{"compound": "Hf2CoPtGe2", "space_group": "P3m1", "method": "MACE-MPA-0 (machine-learned potential)", "Voigt–Reuss–Hill shear modulus [GPa]": 65.49, "Young's modulus (Voigt–Reuss–Hill average) [GPa]": 171.1, "elastic stiffness c11 [GPa]": 256.8, "elastic stiffness c12 [GPa]": 143.6, "elastic stiffness c13 [GPa]": 94.71, "elastic stiffness c33 [GPa]": 184.6}